Calculated properties

Task: estimate the PBEsol result for the (11-20) surface of MgScCu2Ga2 (P-3m1) (6.4 Å film).
Answer: density of electronic states g(E) within roughly 0.2 eV on either side of the Fermi level 0.659 states/eV per atom

Q: What does r2SCAN give for CaTl3(111) (Pm-3m, cubic) (t_film = 11.0 Å) (remark: doubtful)?
A: The density of electronic states g(E) within roughly 0.2 eV on either side of the Fermi level is 0.701 states/eV per atom.

Q: What does r2SCAN give for MnPt7Ge2(100) (I4/mmm, tetragonal) (t_film = 7.9 Å)?
A: The density of electronic states g(E) within roughly 0.2 eV on either side of the Fermi level is 0.556 states/eV per atom, the spin polarisation near the Fermi level is 2.38 % and the maximum atom-resolved spin moment is 4.305 Bohr magnetons.

Task: estimate the r2SCAN result for SrMgZn2Ge2(11-20) (P-3m1, trigonal) (t_film = 4.3 Å).
Answer: density of electronic states g(E) within roughly 0.2 eV on either side of the Fermi level 0.147 states/eV per atom

Q: What does r2SCAN give for HfPt8(100) (I4/mmm, tetragonal) (t_film = 4.2 Å)?
A: The density of electronic states g(E) within roughly 0.2 eV on either side of the Fermi level is 1.867 states/eV per atom.

Q: What does PBEsol give for a (001) film of Ir6NiGa5 (around 13 Å thick, {110} surface in the parent cubic setting, substitutional Cd on the outermost Ga sites)?
A: The density of electronic states g(E) within roughly 0.2 eV on either side of the Fermi level is 0.679 states/eV per atom, the spin polarisation near the Fermi level is -7.38 % and the maximum atom-resolved spin moment is 0.442 Bohr magnetons.

Task: estimate the vdW-DF-C09 result for Ag4Cu (I4/m, tetragonal).
Answer: density of electronic states g(E) within roughly 0.2 eV on either side of the Fermi level 0.267 states/eV per atom

Task: estimate the r2SCAN result for the (001) surface of Ti2Sn (I4/mmm) (4.5 Å film).
Answer: density of electronic states g(E) within roughly 0.2 eV on either side of the Fermi level 1.566 states/eV per atom

Q: What does PBEsol give for ZrAu2(100) (I4/mmm, tetragonal) (t_film = 7.1 Å)?
A: The density of electronic states g(E) within roughly 0.2 eV on either side of the Fermi level is 0.830 states/eV per atom.

Task: estimate the r2SCAN result for MoCr(010) (Cmmm, orthorhombic) (t_film = 12.8 Å).
Answer: density of electronic states g(E) within roughly 0.2 eV on either side of the Fermi level 0.742 states/eV per atom

Task: estimate the LDA result for the (001) surface of Te (Pm-3m) (16.2 Å film).
Answer: density of electronic states g(E) within roughly 0.2 eV on either side of the Fermi level 0.621 states/eV per atom

Task: estimate the r2SCAN result for TaNb2W3(101) (P4/mmm, tetragonal) (t_film = 12.2 Å).
Answer: density of electronic states g(E) within roughly 0.2 eV on either side of the Fermi level 0.854 states/eV per atom

Task: estimate the HSE06 result for LaScSe2(11-20) (R-3m, rhombohedral) (t_film = 11.9 Å).
Answer: density of electronic states g(E) within roughly 0.2 eV on either side of the Fermi level 0.406 states/eV per atom

Q: What does PBEsol give for a (10-10) film of ZrNi2Si (with a thickness of about 10 Å, orientation given in the ordered crystal's own axes)?
A: The density of electronic states g(E) within roughly 0.2 eV on either side of the Fermi level is 0.782 states/eV per atom.

Q: What does HISS give for a (0001) film of CrPd3Cu3 (about 11 Å thick (on the ordered crystal's own axes), with V for the outermost Cr) (remark: doubtful: the cells may be in different spin or electronic states, so their differences needn't come from the stated change)?
A: The density of electronic states g(E) within roughly 0.2 eV on either side of the Fermi level is 0.170 states/eV per atom, the spin polarisation near the Fermi level is 6.90 % and the maximum atom-resolved spin moment is 3.859 Bohr magnetons.

Task: estimate the r2SCAN result for GdTe2(100) (P4/nmm, tetragonal) (t_film = 6.6 Å) (remark: doubtful).
Answer: density of electronic states g(E) within roughly 0.2 eV on either side of the Fermi level 0.516 states/eV per atom

Q: What does PBEsol give for Sc5Ru4Au (P4/mmm, tetragonal)?
A: The density of electronic states g(E) within roughly 0.2 eV on either side of the Fermi level is 0.575 states/eV per atom.

Task: estimate the MGGAC result for CrRu3 (P63/mmc, hexagonal).
Answer: density of electronic states g(E) within roughly 0.2 eV on either side of the Fermi level 1.028 states/eV per atom

Q: What does PBEsol give for Y4RuCu2Zn(11-20) (R-3m, rhombohedral) (t_film = 4.9 Å)?
A: The density of electronic states g(E) within roughly 0.2 eV on either side of the Fermi level is 0.958 states/eV per atom.

Q: What does HSE06 give for Nb5Ru(110) (P4/mmm, tetragonal) (t_film = 9.1 Å)?
A: The density of electronic states g(E) within roughly 0.2 eV on either side of the Fermi level is 0.876 states/eV per atom.

Q: What does SCAN+rVV10 give for ordered Ga0.5Al0.5As(11-20) (P-3m1, trigonal) (t_film = 5.6 Å) (remark: doubtful: the cell's symmetry or starting geometry may have kept it from a lower structure)?
A: The density of electronic states g(E) within roughly 0.2 eV on either side of the Fermi level is 0.458 states/eV per atom.

Q: What does PBEsol give for a (110) film of PdNiCu4 (thickness of about 9 Å, with substitution of the outermost Cu by Au)?
A: The density of electronic states g(E) within roughly 0.2 eV on either side of the Fermi level is 0.520 states/eV per atom.

Task: estimate the WC result for Ti3MnPd4 (P4/mmm, tetragonal).
Answer: density of electronic states g(E) within roughly 0.2 eV on either side of the Fermi level 0.652 states/eV per atom

Q: What does vdW-DF3-opt2 give for Ta2CN (Cmc21, orthorhombic)?
A: The density of electronic states g(E) within roughly 0.2 eV on either side of the Fermi level is 0.518 states/eV per atom.

Task: estimate the HSE06 result for the (110) surface of MgPtAgGa (F-43m) (4.5 Å film) (remark: doubtful).
Answer: density of electronic states g(E) within roughly 0.2 eV on either side of the Fermi level 0.410 states/eV per atom

Task: estimate the HISS result for NiAuIn2(11-20) (P-3m1, trigonal) (t_film = 8.3 Å).
Answer: density of electronic states g(E) within roughly 0.2 eV on either side of the Fermi level 0.299 states/eV per atom

Q: What does HSE06 give for SrCaAuAl(110) (Amm2, orthorhombic) (t_film = 9.4 Å)?
A: The density of electronic states g(E) within roughly 0.2 eV on either side of the Fermi level is 0.604 states/eV per atom.

Q: What does HSE06 give for YPt2Al(11-20) (R-3m, rhombohedral) (t_film = 4.3 Å) (remark: doubtful)?
A: The density of electronic states g(E) within roughly 0.2 eV on either side of the Fermi level is 0.217 states/eV per atom.

Task: estimate the HSE06 result for a (100) film of IrNi3B2 (around 11 Å thick, {111} surface in the parent cubic setting, substitutional Pd on the outermost Ir sites).
Answer: density of electronic states g(E) within roughly 0.2 eV on either side of the Fermi level 0.282 states/eV per atom

Q: What does vdW-DF-cx give for the (010) surface of CaLa2Zn (Immm) (10.8 Å film)?
A: The density of electronic states g(E) within roughly 0.2 eV on either side of the Fermi level is 1.142 states/eV per atom.

Task: estimate the LDA result for CoCu5Sn6(11-20) (R-3, rhombohedral) (t_film = 10.6 Å) (remark: doubtful).
Answer: density of electronic states g(E) within roughly 0.2 eV on either side of the Fermi level 0.648 states/eV per atom

Q: What does PBEsol give for Mn3Fe4 (R3m, rhombohedral) (remark: not the ground state)?
A: The density of electronic states g(E) within roughly 0.2 eV on either side of the Fermi level is 1.523 states/eV per atom and the spin polarisation near the Fermi level is -2.37 %.